Calculated properties

silver manganese bromide (AgMnBr₄) (#14) was studied in r2SCAN+U+rVV10, where its volume per atom equals 26.8 Å^3/atom.

Within r2SCAN, lead tin molybdenum sulfide (PbSnMo₂S₆) (#7) is found to have a volume per atom of 22.2 Å^3/atom.